Calculated properties

PBEsol predicts that the band of the Si-O stretch of OH bonded to Si (mixed with the bend of OH bonded to Si; motion of the slab's own bonds; the higher in wavenumber of 2 such; one mode per cell) at the reacting site before the step O-H* + SiMe2(NMe2)2 → O-SiMe(NMe2)2* + CH4 on SiO2 (amorphous, surface OH: 4.1 nm⁻²) (1.5 nm² cell) (remark: one small patch, and a learned potential made the glass) has an average length of the stretching bonds of 1.602 Å.